With PBEsol, we obtain for ZrW3O8 (P1) a mean distance from W to its 7 nearest neighbours of 2.071 Å.